Calculated properties

ScPa3N4 [P4/nmm], (111) surface / r²SCAN / surface energy per unit area: 1.76 J m⁻²
trigonal As1 B4 P3 [P3m1, No. 156], H_i / r2SCAN+rVV10, against HSE06's band edges / donor energy level below the bottom of the conduction band: 1.05 eV / acceptor ionization energy ΔEA from the valence band edge: 0.44 eV / min(ET − EV, EC − ET) for the deepest defect level: 0.44 eV / formation energy of H_i⁺ at the VBM: 2.79 eV
rhombohedral Cu2 Ir3 Sb3 Sc2 Sn2 Zr3 [R3m, No. 160] / r2SCANh / mean atomic volume: 20.5 Å³/atom
tetragonal Ba1 Ge3 Ir1 [I4mm, No. 107] / r²SCAN / net spin moment: 0.00 μB/atom
Pt2ZnAl [I4/mmm] / r2SCAN+rVV10 / enthalpy of formation: -0.84 eV per atom
trigonal N21 Na6 Zr14 [P-3, No. 147] / r²SCAN / net spin moment: 0.00 μB/atom
tetragonal Bi2 K1 Nb13 [P4/nmm, No. 129] / r2SCAN+rVV10 / enthalpy of formation: -0.04 eV per atom
ScTi2TaN4 [I4/mmm] / r²SCAN / enthalpy of formation: -1.80 eV per atom
rhombohedral Hf5 Mg3 O13 [R-3, No. 148] / r²SCAN / mean atomic volume: 11.5 Å³/atom
hexagonal Hf5 N8 Rb1 Ti2 [P-6m2, No. 187] / r²SCAN / enthalpy of formation: -1.71 eV per atom
triclinic O47 Se1 Si16 Ti8 [P1, No. 1] / r2SCANh / calculated electronic band gap Eg with SOC included: 2.86 eV / ρ: 3.26 g cm⁻³ / E_hull (compound itself excluded from the hull): 54 meV atom⁻¹
tetragonal Cu1 Ge1 La1 N1 (001) surface [P4/nmm, No. 129] / r²SCAN / adsorption energy of intact NH3 (r²SCAN): -0.67 eV